DFT results

We ran AM05 on Sc3Se (space group Cmcm) (remark: doubtful: it includes the strain energy of another functional's geometry) and found that its enthalpy of formation is -0.84 eV/atom.

We ran DFT (r2SCAN) on Mg4PdAu2 (space group R-3m) and found that its enthalpy of formation is -0.62 eV/atom.

We ran DFT-PBEsol on In5AlAsP5 (space group R3) and found that its enthalpy of formation is -0.26 eV/atom.

We ran r²SCAN-L on CoPt2 (space group Cmcm) (remark: doubtful: it includes the strain energy of another functional's geometry) and found that its enthalpy of formation is -0.04 eV/atom.

We ran DFT (r2SCAN) on MoCo3Si3Ge (space group P1) and found that its enthalpy of formation is -0.21 eV/atom.

When Pb4CdSe2STe2 (space group Cm) is calculated with DFT-PBEsol, the enthalpy of formation is -0.44 eV/atom.

We ran DFT (LDA) on Ca4NiS6 (space group R-3c) (remark: doubtful: it includes the strain energy of another functional's geometry) and found that its enthalpy of formation is -1.76 eV/atom.

We ran DFT (r2SCAN) on WVO4 (space group P-421m) and found that its enthalpy of formation is -2.37 eV/atom.